First-principles data

Formula  Symmetry  System  Functional  Remark  Result
quartz (SiO$_2$)  P3$_2$21  antimony at the silicon position (SbSi), defect charge of -1  DFT (r2SCAN)  -  Bader effective charge of an individual O atom at a distance of 3.9 Å from the defect center -1.63 e
OH-terminated amorphous Al$_2$O$_3$ (7.2 OH nm⁻²)  -  surface O atom (bonded to 3 Al; accepting an H bond from O; 2.9 Å below the adsorbate-free surface's top heavy atom) beside reacted MeSO3H (split into CH3O3S (on Al) and H (on O)), coverage = 0.90/nm2  r2SCAN on r2SCAN+rVV10 geometries  one small patch, and a learned potential made the glass; the surface is metastable, as it has a lower form; other products may be lower  ground-state Bader charge of O -1.63 e; QTAIM charge of O in the presence of the core hole, including the hole's charge -0.94 e
monoclinic HfO2  P21/c  interstitial N next to interstitial N, charge +2, on the O site with 3 Hf at 2.04 to 2.14 Å  DFT (r2SCAN)  -  Bader effective charge of an individual O atom at a distance of 2.8 Å from the defect center -1.36 e; mean net Bader charge of 2 oxygen atoms located 2.9 Å from the center of the defect (algebraically lower of 2 site types there) -1.35 e; net Bader charge of one oxygen atom located 2.9 Å from the center of the defect, for the higher-valued of 2 kinds of site there -1.27 e; Bader effective charge of an individual Hf atom at a distance of 3.2 Å from the defect center 2.65 e; Bader effective charge of an individual O atom at a distance of 3.2 Å from the defect center -1.28 e; Bader effective charge of an individual O atom at a distance of 3.6 Å from the defect center -1.35 e